Cu4Zn (space group P-6m2) by DFT (PBE) -> density of states within about 0.2 eV of the Fermi level 0.303 states/eV per atom